HSE06 run on La2OCl (space group R-3m, No. 166) finished: formation energy per atom = -2.23 eV/atom